Simulation summary

compound, space group, case, functional, remark, result
YInSe₃, "R3c, no. 161", "neutral V_Se center, 30-atom cell, chemical potentials of the pure elements", HSE06, -, E_form 2.2 eV
(10-11)-oriented Ca₄Pt₃ surface, "R-3m, no. 166", 8.3 Å slab, r2SCAN, -, surface energy per unit area 0.9 J m⁻²
Ba2FeNbO6, P4/mmm, "neutral Fe-on-Nb antisite, 40-atom cell", HSE06, not the ground state, density of states N(E) averaged over approximately E_F ± 0.4 eV 0.003 states/eV per atom; M_tot per cell 23 μ_B; largest local spin magnetic moment μ_spin 4.199 μ_B
K₂Al₂Se₃S, "P1, no. 1", -, PET-OMat-S (machine-learned potential), -, polycrystalline shear wave velocity 1.665 km/s; Debye temperature from elastic constants 176.2 K